We ran r²SCAN+rVV10//rev-vdW-DF2 on the reaction CH3CH2I* → C2H5* + I* on Ru(0001) precovered with 1.9 (Cp) per nm² (1.59 nm² cell) (remark: the same calculation in rev-vdW-DF2 missed its lab check on clean surfaces' barriers; the clean surface's cell may differ in width; further bonds break past the saddle) and found that its transition-state energy relative to that on the clean surface, both referenced to the gas phase is 0.18 eV.